Simulation summary

monoclinic ZrO2 (P2_1/c, #14), Zr-site Nb adjacent to Zr-site Sr, charge 0, spin 1/2, about C1 symmetry, nucleus: Sr with 7 O at 2.34 to 2.47 Å, part of the defect, 2.38 Å from the atom with the most spin by r2SCAN on HSE06 geometries (remark: this charge is never the stable one; the isotropic part lacks core polarization) → isotropic ⁸⁷Sr hyperfine coupling a -21.2 MHz, axial ⁸⁷Sr hyperfine coupling b (A∥ = a + 2b) -5.30 MHz
hafnium zirconium oxide HfZrO4 (Pc, #7), O-site N adjacent to Hf-site Sr, polar orthorhombic phase, Hf and Zr in alternate (001) planes, charge +2, spin 1/2, on the O site with 2 Hf and 1 Zr at a mean 2.11 Å, about C1 symmetry, nucleus: Sr with 7 O at 2.26 to 2.79 Å and 1 N at 2.53 Å, part of the defect, 2.53 Å from the atom with the most spin by DD-PBE0 on HSE06 geometries (remark: the isotropic part lacks core polarization) → isotropic ⁸⁷Sr hyperfine coupling a 1.72 MHz, axial ⁸⁷Sr hyperfine coupling b (A∥ = a + 2b) -0.57 MHz